Calculated properties

compound  space group  case  method  remark  result
tetragonal P42/nmc phase of ZrO₂ with Al (6.25% of cation sites) and Sc (6.25% of cation sites), charge-balanced by vacancies on 3.12% of the O sublattice  -  unstressed, disorder represented by a single Zr₂₈Al₂Sc₂O₆₂ quasirandom cell  r2SCAN  not checked against measurements; the tetragonal cell is distorted, and is tetragonal only on average  pseudocubic lattice parameter, shortest axis 5.087 Å; intermediate-length cell edge in the pseudocubic setting 5.093 Å; largest of the three pseudocubic cell lengths 5.174 Å
RhAl  Pm3̄m, cubic  random distribution of aluminum vacancies, 6% of Al sites, equivalent to 2.8 per 100 total lattice sites, no thermal vibrations, isotropic average  LDA + Kubo-Greenwood on PBEsol geometries  not checked against measurements; the extrapolation to zero broadening is over 20% unsure  residual electrical resistivity 11.4 micro-ohm cm; ρ_res/c (c = defect concentration) 4.0 μΩ cm per % of sites
solid Sc(C5Me5)(C4H14NSi2)2 (C4H14NSi2 has SMILES C[SiH](C)[N-][SiH](C)C)  -  molecular crystal, space group P-1, 2 formula units per primitive cell, an ordered model of a disordered crystal  PBE0-D4//rev-vdW-DF2  the same calculation in rev-vdW-DF2 missed its lab check on differences between like compounds  electronic sublimation energy (no vibrational corrections) 116.3 kJ mol⁻¹; sublimation enthalpy at 298 K, estimated as the static lattice energy magnitude minus 2RT 111.4 kJ mol⁻¹; change in D4 dispersion energy on sublimation (static, gas minus crystal) 137.8 kJ mol⁻¹
atomic I adsorbed on Si-terminated NiSi2(111)  -  -  RPBE//rev-vdW-DF2  the same calculation in rev-vdW-DF2 missed its lab check on binding energies  Gibbs adsorption energy within the harmonic approximation at 200 °C and 10 Pa -1.08 eV; Gibbs adsorption energy within the harmonic approximation at 300 °C and 10 Pa -0.88 eV; Gibbs adsorption energy within the harmonic approximation at 400 °C and 10 Pa -0.67 eV
hydroxylated (001) face of anatase-phase TiO₂ bearing 4.7 terminal OH groups per square nanometer  -  surface O atom (bonded to H and Ti, and to Hf of the adsorbate; donating an H bond to O; 0.1 Å below the adsorbate-free surface's top heavy atom) beside the adsorbed product of the step O-H* + HfCl4 → O-HfCl3* + HCl, coverage = 0.78/nm2  r2SCAN ΔSCF on r2SCAN+rVV10 geometries  its lab check passed, but had no case like this; the real surface's full reconstruction is left out; the product may have lower forms  O 1s binding energy (referenced to the vacuum level of the adsorbate-free surface, calibrated to one measured line) 537.07 eV; O 1s core-level shift with respect to the substrate line 1.42 eV; O 1s initial-state shift vs. the substrate line 0.29 eV; O 1s core-level shift from the substrate line (final-state part only) 1.13 eV
amorphous In-Ga-Zn oxide (In:Ga:Zn = 1:3:6)  -  Zn atom (neighbours O at 1.92, 2.00 and 2.07 Å; nearest metal Ga at 2.89 Å; 1.8 Å from the defect) with the most spin in its sphere at an O vacancy (charge +1; the missing O was bonded to 1 In, 1 Ga and 2 Zn; nearest metals Zn at 1.8 Å, Zn at 1.9 Å, Ga at 2.3 Å, In at 2.5 Å and Zn at 2.8 Å)  HSE06 on r2SCAN geometries  a learned potential made the glass; this form is never the stable one in HSE06  Ns↑ − Ns↓ in the atom's PAW sphere 0.067 electrons; p-projected spin density integrated over the atomic PAW sphere 0.052 electrons; d-orbital spin population in the atom's PAW sphere 0.001 electrons
In-Ga-Zn oxide (amorphous, 1:4:1 metal atomic ratio)  -  In atom (neighbours O at 2.10, 2.14, 2.18, 2.19 and 2.28 Å; nearest metal Ga at 2.97 Å; 5.08 Å from the defect) at an O vacancy (charge +1; the missing O was bonded to 1 In and 2 Ga; nearest metals In at 1.6 Å, Ga at 2.6 Å, Ga at 3.1 Å, Zn at 3.3 Å and Ga at 3.4 Å)  HSE06 on r2SCAN geometries  a learned potential made the glass; this form is never the stable one in HSE06  Ns↑ − Ns↓ in the atom's PAW sphere 0.002 electrons; p-projected spin density integrated over the atomic PAW sphere 0.000 electrons; d-orbital spin population in the atom's PAW sphere 0.000 electrons
adsorbed TiCl on the Si-terminated (111) surface of C54-phase TiSi₂ at a preadsorbed Si coverage of 8.8 atoms nm⁻²  -  simulation cell of 1.36 nm² in the surface plane  RPBE//rev-vdW-DF2  the same calculation in rev-vdW-DF2 missed its lab check on clean surfaces  E_form (ref. Ti(s), HCl(g), H₂(g)) -2.19 eV; coverage-induced change in adsorption energy from the clean surface (positive if weaker) -0.01 eV
clean ruthenium (0001) surface  -  tricarbonyl(trimethylenemethane)ruthenium adsorbed on a full inhibitor layer of trimethoxy(propyl)silane (bound by Si(nPr)(OMe)3 → SiC6H15O3* + ½ H2; 1.9 per nm²), at a gas pressure of 10 Pa, in a 1.57 nm² simulation cell  transition-state theory on r2SCAN+rVV10  not checked against measurements; with estimated vibrations  base-10 logarithm of the equilibrium fractional coverage of the intact adsorbate at 250 °C, without reactions -9.2
Mo  Im3̄m, cubic  step running along the [010] direction on the (100) facet, stepped (701) face without reconstruction, monolayer steps, 10.9 Å terrace width, 11-coordinate Mo atom counting bonds up to 3.25 Å  PBEsol  -  displacement Δz from the ideal bulk site along the outward normal of the vicinal surface 0.02 Å; average change from bulk in the lengths of bonds to neighboring atoms -1.1 %; centre of gravity of the occupied d states referenced to the Fermi energy -2.45 eV
(112̄0) 180° domain wall in wurtzite BN  -  armchair 180° wall, a-lattice strained biaxially by +4%, ⊥ Ps  HSE06 on r2SCAN+rVV10 geometries  not checked against measurements; small changes of the gap are unreliable  theoretical band gap Eg (of a single domain, on the supercell's k-mesh) 6.7 eV; theoretical band gap Eg (with the walls, on the supercell's k-mesh) 6.7 eV; ΔE_VBM relative to a single domain -0.03 eV; conduction band offset relative to a single domain -0.06 eV
interstitial C near SiO₂ on the (0001) and (000-1) faces of 4H-SiC  -  2.4 Å into the 4H-SiC from interface 2, the C face, (000-1), of 4H-SiC against SiO2, bonded to 2 C at charge +2, bonded to 2 C + 2 Si at charge -2  TASK  one site in one model; shallow levels aren't counted  favoured charge state with the Fermi energy at the 4H-SiC VBM 2 e; stable charge state at the CBM of 4H-SiC -1 e
the product complex of the gas-phase ligand exchange WOF4 + SiH2Cl2 → WOClF3 + SiH2ClF  -  singlet  r2SCAN-D4//ωB97X-D3(BJ)  not checked against measurements  enthalpy relative to the separated reactants at 298 K -52.0 kJ mol⁻¹
the aqueous cleavage of the Si-H bond of SiH(SiH3)2-H (a cluster model of silicon) by NH2O⁻  -  3 further explicit waters, etchant at 1 mol/L, associative path  DLPNO-CCSD(T)/CBS//B3LYP-D4 plus ωB97M-V/SMD solvation  this method missed its lab check  Gibbs free energy barrier at 25 °C (largest rise from the reactants or any preceding minimum) 82.5 kJ mol⁻¹; log10 of the per-bond transition state theory rate in s⁻¹ at 25 °C in 1 M etchant -1.7
a-InGaZnO₄ model prepared by cooling at 3 K/ps  -  O atom (bonded to 2 In and 2 Zn; 3.62 Å from the defect) at an O vacancy (charge 0; the missing O was bonded to 3 In; nearest metals In at 1.7 Å, In at 2.1 Å, In at 2.4 Å, Ga at 2.9 Å and Ga at 3.5 Å)  HSE06 on r2SCAN geometries  such values missed their lab check; a learned potential made the glass; the sign means little, as η is near 1  ¹⁷O NMR quadrupolar coupling parameter C_Q 2.78 MHz
CH₃C(CH₃)NCCH₃(a) → CH₃C(CH₂)NCCH₃(a) + H(a) on the Si-terminated (111) face of CoSi₂  -  -  harmonic transition-state theory on RPBE//rev-vdW-DF2  -  log₁₀ of the forward rate constant kf (s⁻¹) at 200 °C 3.8; log₁₀ of the forward rate constant kf (s⁻¹) at 300 °C 5.3; log₁₀ of the forward rate constant kf (s⁻¹) at 400 °C 6.4; log10 of the backward rate constant in site⁻¹ s⁻¹ at 300 °C and unit coverages 4.1
α-GeTe  -  Cl replacing Te, under the most favourable growth conditions for the dopant, Δμ_Cl = -1.44 eV and Δμ_Te = -0.08 eV relative to the elemental phases  r2SCAN+rVV10 with HSE06 band edges + a hydrogenic model with r2SCAN's band mass  not checked against measurements  formation energy E_f of the defect with charge 0 for a Fermi level at the top of the valence band 1.48 eV
CuAl2  I4/mcm  free-standing 1.35 nm diameter [001] nanowire, 48 atoms per repeat, as Al32Cu16  RPBE on rescaled r2SCAN geometries  partly reconstructed from the ideal cut  N(EF) 0.360 states/(eV atom)
clean copper (111) surface  -  reaction SiMe2(nBu)(NMe2) → C8H20NSi* + H* (by C-H scission; SiMe2(nBu)(NMe2) = butyl(dimethylamino)dimethylsilane), lateral cell area: 1.48 nm²  r2SCAN+rVV10  this method missed its lab check on barriers; a lower path may exist  Ea from the adsorbed state 1.17 eV; apparent barrier (transition state vs. separated reactants) -0.14 eV
AlH₃Br(a) → AlH₂Br(a) + H(a) on the Al-terminated (110) face of Al₃Ti  -  -  rev-vdW-DF2  -  Al–H distance in the transition state, breaking bond 2.17 Å; abs(ν_imag) at the TS, rigid slab 161 cm^-1; net QTAIM charge on the adsorbate in the transition state -1.72 e; zero-point energy correction to the forward activation energy -0.05 eV
antipolar orthorhombic (Pbca) Hf0.5Zr0.5O2 with Pb on 6.25% of the cation sites and compensating vacancies on 3.12% of the O sites  -  stress-free, one quasi-random Hf15Zr15Pb2O62 cell  r2SCAN+rVV10  not checked against measurements  relative energy with respect to the ferroelectric Pca2_1 phase -17.2 meV per formula unit
polar orthorhombic (Pca21) ZrO2 with Ca on 3.12% of the cation sites and compensating vacancies on 1.56% of the O sites  -  clamped to the polar phase's (111) plane at -1% biaxial strain, in its own lowest orientation, one quasi-random Zr31CaO63 cell  r2SCAN+rVV10  -  cell volume divided by the number of cation sites 33.70 Å3; average in-plane stress (positive = tensile, negative = compressive) -3.6 GPa
AlH₃Br on Al-terminated Al₃Ta(110)  -  -  optB88-vdW//rev-vdW-DF2  the same calculation in rev-vdW-DF2 missed its lab check  E_form (ref. Al(s), HBr(g), H₂(g)) -2.57 eV
the gas-phase reaction AlF2Cl → AlF2 + Cl  -  -  CCSD(T)//PBE0-D3(BJ)  not checked against measurements  bond dissociation enthalpy at 298 K 482.6 kJ mol⁻¹
Pt  Fm-3m  free-standing 1.11 nm thick (110) film, 8 atomic layers, 300 K, current along [1-10]  PBEsol  not checked against measurements  ballistic conductance per unit width G/W 26.3 G₀/nm; Sharvin conductance per unit area 1.84 ×10¹⁵ S/m²; ballistic conductance per area normalized to the bulk value 0.860; conductivity normalised by its bulk value at the same constant τ 0.691
gas-phase dissociation GeCp2⁺ (in loosely held pieces) → GeCp + Cp⁺  -  -  ωB97M-V//ωB97X-D3(BJ)  not checked against measurements  reaction energy for dissociation at 0 K 3.88 eV
Ga₂O₃ with an amorphous structure  -  O atom (neighbours Ga at 1.89 Å (which has 5 O), Ga at 2.05 Å (5 O), Ga at 2.07 Å (4 O), Ga at 2.16 Å (5 O); 3.45 Å from the defect) at an O vacancy (charge +2; the missing O was bonded to 3 Ga; nearest metals Ga at 2.4 Å, Ga at 2.5 Å, Ga at 2.6 Å, Ga at 3.5 Å and Ga at 3.5 Å)  r2SCAN with a full core hole  such values missed their lab check; a learned potential made the glass; includes a lasting rearrangement of the glass  O K-edge onset energy relative to that of the same atom in the defect-free cell -0.06 eV; O K-edge XANES centroid shift (same atom, with defect minus without) -0.11 eV
an isolated pair of neutral Na and Se atoms  -  lowest electronic state found, relative to the separate atoms  scalar-relativistic LDA  not checked against measurements  E_int at R = 0.2 Å 7167.0 eV; E_int at R = 0.25 Å 4532.2 eV; E_int at R = 0.3 Å 2969.4 eV; E_int at R = 0.35 Å 2013.5 eV; E_int at R = 0.4 Å 1409.4 eV; E_int at R = 0.45 Å 1018.1 eV
rearranged a-Si₃N₄ slab with NH₂ and NH species  -  recoil ejection of NH2 from the surface, 6.206 eV center-of-mass recoil of NH₂ along the outward normal, with its N atom 0.75 Å below the highest atom and 1 N-Si bond to the substrate, cell area 1.16 nm², T = 0 K, one trajectory  r2SCAN molecular dynamics  a learned potential made the glass  NH₂ height at 6.34 fs relative to its initial position 0.52 Å; NH₂ height at 15.1 fs relative to its initial position 1.06 Å; NH₂ height at 25.6 fs relative to its initial position 1.51 Å; NH₂ height at 42.1 fs relative to its initial position 2.03 Å; NH₂ height at 61.12 fs relative to its initial position 2.52 Å
free pair of neutral antimony and hafnium atoms  -  lowest-energy electronic solution found, interaction potential in units of the bare nucleus–nucleus Coulomb energy  scalar-relativistic r2SCAN  not checked against measurements  screening function at r = 0.4 Å 0.0613; screening function at r = 0.45 Å 0.0474; screening function at r = 0.5 Å 0.0373; screening function at r = 0.6 Å 0.0243; screening function at r = 0.7 Å 0.0162; screening function at r = 0.8 Å 0.0109
the gas-phase dissociative electron attachment e⁻ + HfF3(OH) → HfF3 + OH⁻  -  -  r2SCAN-D4//ωB97X-D3(BJ)  not checked against measurements  minimum energy thermochemically required for the reaction at 0 K 4.04 eV
Al interstitial in a-WSi₂  -  starting positions at the largest voids, after relaxation, mean over sites  RPBE on r2SCAN geometries  not checked against measurements; a learned potential made the glass  solution energy referenced to bulk Al -0.15 eV